DFT results

When a (110) thin film of RuWV<sub>4</sub> (thickness of about 8 Å, with substitution of the outermost Ru by Fe) is calculated with hybrid DFT (HSE06), the DOS near E<sub>F</sub> (about ±0.2 eV) is 0.614 states/eV per atom.
When Al<sub>4</sub>CuMo (P4/mmm, #123) is calculated with hybrid DFT (HSE06), the DOS near E<sub>F</sub> (about ±0.2 eV) is 0.382 states/eV per atom.
We ran DFT (r2SCAN) on a (0001) thin film of Cu<sub>3</sub>Si (tricopper silicide) (thickness of about 8 Å, with substitution of the outermost Cu by Pd) (remark: doubtful) and found that its DOS near E<sub>F</sub> (about ±0.2 eV) is 0.409 states/eV per atom.
We ran DFT (r2SCAN) on the (110) surface plane of RhRuHf<sub>2</sub> (Fm-3m, #225) (6.8 Å thick) (remark: doubtful) and found that its DOS near E<sub>F</sub> (about ±0.2 eV) is 0.592 states/eV per atom.
We ran DFT (PBEsol) on the (110) surface plane of LaCa<sub>4</sub>Se<sub>5</sub> (I4/mmm, #139) (8.9 Å thick) and found that its DOS near E<sub>F</sub> (about ±0.2 eV) is 0.193 states/eV per atom.
We ran HISS on AlMo<sub>2</sub>C (R3m, #160) and found that its DOS near E<sub>F</sub> (about ±0.2 eV) is 0.365 states/eV per atom and its mean carrier speed at the Fermi energy is 6.140 10⁵ m/s.
When the (100) surface of Li2InSbSe4 (I-4m2) (13.9 Å film) is calculated with BEEF-vdW, the DOS near E<sub>F</sub> (about ±0.2 eV) is 0.054 states/eV per atom.
We ran PBEsol+SOC on the (110) surface plane of Al<sub>2</sub>MnTi (P4/mmm, #123) (3.9 Å thick) and found that its DOS near E<sub>F</sub> (about ±0.2 eV) is 1.272 states/eV per atom, its largest atomic spin magnetic moment is 3.420 μB and its max. abs. orbital moment on a single atom is 0.021 μB.
We ran DFT (r2SCAN) on a (001) film of WCr2 (about 13 Å thick, with V for the outermost Cr) (remark: doubtful) and found that its DOS near E<sub>F</sub> (about ±0.2 eV) is 0.544 states/eV per atom, its spin polarization around the Fermi energy is 33.88 % and its largest atomic spin magnetic moment is 1.816 μB.
When the (10-10) surface of MnPdS2 (R-3m) (5.4 Å film) is calculated with vdW-DF-C09, the DOS near E<sub>F</sub> (about ±0.2 eV) is 0.597 states/eV per atom, the spin polarization around the Fermi energy is 4.15 % and the largest atomic spin magnetic moment is 2.400 μB.
We ran DFT (r2SCAN) on a (10-10) thin film of SnAgLu (thickness of about 8 Å, with substitution of the outermost Ag by Au) and found that its DOS near E<sub>F</sub> (about ±0.2 eV) is 0.611 states/eV per atom.
When the (010) surface plane of MoSi<sub>3</sub>C<sub>4</sub> (Cm, #8) (4.6 Å thick) is calculated with DFT (LDA), the DOS near E<sub>F</sub> (about ±0.2 eV) is 0.218 states/eV per atom.